crystal & symmetry & system & method & result \\
\hline
La2 Mg1 Mn1 O6 & R$\bar{3}$ & lithium substituting for magnesium (LiMg), site fraction 1/4 & r2SCAN & unit cell dimension a 5.501 Å; unit-cell parameter c 13.23 Å; average nearest-neighbor distance at the 6-coordinate dopant site 2.038 Å; ΔV$_{atom}$/V$_{atom}$ -0.723 % \\
Cd3 Hg3 Mg1 S7 & P1 & aluminum substituting for cadmium (AlCd) (site 1 of 3), site fraction 1/6 & r2SCAN & unit cell dimension a 4.149 Å; b-axis length 9.271 Å; unit-cell parameter c 10.10 Å; average nearest-neighbor distance at the 4-coordinate dopant site 2.293 Å; ΔV$_{atom}$/V$_{atom}$ -0.684 % \\
Al2 Cu3 Ga1 Se6 & C2 & - & r2SCAN & unit cell dimension a 7.920 Å; b-axis length 11.06 Å; unit-cell parameter c 12.52 Å; conventional unit-cell parameter β 108.4 degrees \\
Au1 C1 Nb2 & R$\bar{3}$m & cadmium substituting for gold (CdAu), site fraction 1/7 & r2SCAN & unit cell dimension a 3.160 Å; unit-cell parameter c 20.97 Å; average nearest-neighbor distance at the 12-coordinate dopant site 3.064 Å; ΔV$_{atom}$/V$_{atom}$ 0.567 % \\
Ba2 Co1 N2 & I4/mmm & - & PBEsol & unit cell dimension a 4.015 Å; unit-cell parameter c 12.67 Å; D$_{calc}$ 5.881 g/cm³; mean nearest-neighbour (NN) spacing 2.155 Å; shortest interatomic contact 1.700 Å \\
1T-TiSe2 & P-3m1 & Mn substituting for Ti, 1 in 9 & r2SCAN+rVV10 & unit cell dimension a 3.535 Å; unit-cell parameter c 6.099 Å; average nearest-neighbor distance at the 6-coordinate dopant site 2.499 Å; ΔV$_{atom}$/V$_{atom}$ -0.100 % \\
B7 Mg1 & C2/m & antimony substituting for magnesium (SbMg) (12-fold site), site fraction 1/8 & r2SCAN & unit cell dimension a 10.07 Å; b-axis length 10.60 Å; unit-cell parameter c 5.995 Å; average nearest-neighbor distance at the 12-coordinate dopant site 2.422 Å; ΔV$_{atom}$/V$_{atom}$ 2.414 % \\
As1 Cd1 P1 Si1 & I2$_{1}$2$_{1}$2$_{1}$ & gallium substituting for silicon (GaSi), site fraction 1/10 & r2SCAN & unit cell dimension a 5.772 Å; b-axis length 5.841 Å; unit-cell parameter c 10.76 Å; average nearest-neighbor distance at the 4-coordinate dopant site 2.395 Å; ΔV$_{atom}$/V$_{atom}$ 0.586 % \\
B4 Mn2 Ta1 & Immm & - & PBEsol & unit cell dimension a 3.016 Å; b-axis length 3.120 Å; unit-cell parameter c 12.77 Å; D$_{calc}$ 9.234 g/cm³; mean nearest-neighbour (NN) spacing 1.961 Å; shortest interatomic contact 1.788 Å \\
Ni1 P1 W1 & P31m & arsenic substituting for phosphorus (AsP) (3-fold site), site fraction 1/9 & r2SCAN & unit cell dimension a 5.815 Å; unit-cell parameter c 3.786 Å; average nearest-neighbor distance at the 3-coordinate dopant site 2.279 Å; ΔV$_{atom}$/V$_{atom}$ 1.176 % \\
Au6 Bi2 Ge1 & P$\bar{3}$m1 & - & PBEsol & unit cell dimension a 5.848 Å; unit-cell parameter c 6.132 Å; D$_{calc}$ 15.29 g/cm³; mean nearest-neighbour (NN) spacing 2.743 Å; shortest interatomic contact 2.634 Å \\
Cd1 Cu2 Yb5 & I4/mcm & - & r2SCAN & unit cell dimension a 7.687 Å; unit-cell parameter c 13.98 Å \\
Au1 In8 La2 & P4/mmm & platinum substituting for gold (PtAu), site fraction 1/4 & r2SCAN & unit cell dimension a 4.804 Å; unit-cell parameter c 12.38 Å; average nearest-neighbor distance at the 8-coordinate dopant site 2.811 Å; ΔV$_{atom}$/V$_{atom}$ -0.725 % \\
rhombohedral KNbO$_{3}$ & R3m & radium substituting for potassium (RaK), site fraction 1/7 & r2SCAN & unit cell dimension a 5.682 Å; unit-cell parameter c 6.966 Å; average nearest-neighbor distance at the 12-coordinate dopant site 2.843 Å; ΔV$_{atom}$/V$_{atom}$ -0.211 % \\
Al12 Fe1 Mn1 & Amm2 & - & r2SCAN & unit cell dimension a 8.689 Å; b-axis length 7.438 Å; unit-cell parameter c 6.407 Å \\
Nb1 Rh1 Ta1 Ti1 & F$\bar{4}$3m & molybdenum substituting for tantalum (MoTa), site fraction 1/8 & r2SCAN & unit cell dimension a 6.361 Å; average nearest-neighbor distance at the 8-coordinate dopant site 2.741 Å; ΔV$_{atom}$/V$_{atom}$ -0.407 % \\